We ran r²SCAN+rVV10 on BaMgSb2 (barium magnesium antimonide) (space group I4/mmm) and found that its lowest principal plasma energy is 0.16 eV, its plasma frequency anisotropy ω_p,mid/ω_p,max along the principal axes is 1, its fraction of incident solar radiation absorbed by a flat surface is 56 % and its visible light transmission (VLT) at 10 nm film thickness is 65.4 %.
When ZnGeAsP (space group I212121) is calculated with HSE06+D3, the E_form is -0.21 eV/atom.
We ran r²SCAN on La3B2N4 (space group Immm) and found that its bulk modulus K is 143 GPa.
We ran r²SCAN on CoRhAs (space group Pnma) and found that its density is 10.13 g/cm3, its E_hull (compound itself excluded from the hull) is 115 meV/atom, its E_coh per atom is 4.60 eV/atom and its total density of states (TDOS) at E_F is 0.52 per eV per atom.
When CuHg2AlTe4 (space group Pmn21) is calculated with r²SCAN+rVV10, the cell volume per atom is 30.6 Å^3/atom.
We ran r²SCAN on Ir3Ge7 (iridium germanide) (space group Im-3m) and found that its magnetic moment is 0.00 μ_B/atom.
When Cu2HgSiTe4 (space group I-42m) is calculated with Boltzmann equation in r²SCAN+rVV10, the coherence fraction κ_C/(κ_P + κ_C) at 300 K from r2SCAN BTE calculations is 3.25 %, the highest-to-lowest directional ratio of lattice thermal conductivity κ_l at 300 K obtained by solving the BTE with r2SCAN force constants is 1.30, the worst-direction phonon thermal conductivity k_ph at 300 K (Boltzmann transport, r2SCAN) is 2.16 W/mK, the mean fractional phonon linewidth at T = 300 K from r²SCAN Boltzmann transport calculations is 2.13 % and the average lattice thermal conductivity at 300 K (r2SCAN+rVV10) is 2.59 W/mK.
We ran r²SCAN on SrNi2Si2N (space group I4/mmm) and found that its bulk modulus K is 135 GPa.
When chalcopyrite CdSiAs2 (space group I-42d) is calculated with AMSET without the carriers' screening of phonons (r²SCAN's bands fitted to HSE06's, with spin-orbit coupling), the μ_p at 600 K from AMSET is 89 cm2/V·s, the peak thermoelectric power factor (PF) for holes calculated with AMSET at 600 K is 26.0 μW/(cm K²), the thermoelectric power from AMSET for 10¹⁹ holes/cm³ at 600 K is 324 uV/K, the ZT_max (p-type, T = 600 K, κ_ph assumed) is 0.68, the hole mobility μ_h at 600 K along the second-highest-mobility axis (AMSET) is 75 cm2/V·s and the polar optical phonon scattering rate of holes in the pure crystal at 600 K is 44.2 per ps.
We ran r²SCAN on Nb2CP MAX phase and found that its cell volume per atom is 13.7 Å^3/atom.
When rock-salt CaO (space group Fm-3m) is calculated with r²SCAN+U+rVV10, the lattice thermal conductivity along the most conductive direction at 300 K (BTE, r2SCAN+U) is 31.83 W/mK.
When Sc3InS6 (scandium indium sulfide) (space group I41/amd) is calculated with r²SCAN, the E_form is -1.83 eV/atom.
We ran r²SCAN on Co3B (cobalt boride) (space group I-4) and found that its E_form is -0.10 eV/atom.
When Lu2Co12P7 (space group P-6) is calculated with r²SCAN, the largest atom-resolved magnetic moment is 1.23 Bohr magnetons, the saturation magnetic polarisation J_s is 0.30 T, the absolute DOS spin polarization at E_F is 26 % and the energy gain of the FM state over the most stable alternative spin configuration is 11 meV per magnetic atom. Experiment gives it a saturation moment per atom of 0.19 μB.
When Cu3NbTe2Se2 (space group Cmm2) is calculated with HSE, the computed smallest valence-to-conduction band separation at the same k-point is 2.31 eV, the density is 5.68 g/cm3 and the E_hull (compound itself excluded from the hull) is 1 meV/atom.
We ran the Bethe-Salpeter equation (on r²SCAN's bands) on Mg2CoH5 (space group P4/nmm) and found that its BSE binding energy of the lowest singlet exciton is 0.209 eV, its E(S_1) − E(T_1) is 239.2 meV, its offset above S_1 of the lowest singlet exciton that is not optically dark is 34 meV and its E(first bright exciton) − E(S_1) is 34 meV.